Calculated properties

crystal, space group, system, theory, remark, result
β-Si₃N₄, "P6₃/m, #176", "boron–phosphorus defect pair (BSi–PSi), charge +1, spin 1/2, about C1 symmetry", DD-PBE0 on HSE06 geometries, -, net spin on all the B atoms -0.01 electrons; net spin on all the N atoms 1.01 electrons; net spin on all the P atoms 0.00 electrons; net spin on all the Si atoms 0.00 electrons
h-BN, "P6₃/mmc, #194", "vacancy–hydrogen defect pair (Vac_{N}–Hᵢ), at the measured lattice, charge +1, spin 1/2, about Cs symmetry", PBEsol on HSE06 geometries, this charge is never the stable one, net spin on all the B atoms 0.72 electrons; net spin on all the H atoms 0.13 electrons; net spin on all the N atoms 0.15 electrons
Si, -, "boron–silicon defect pair (B_{Si}–Siᵢ), charge 0, spin 1/2, about Cs symmetry", DD-PBE0 on HSE06 geometries, this charge is never the stable one, net spin on all the B atoms 0.32 electrons; net spin on all the Si atoms 0.68 electrons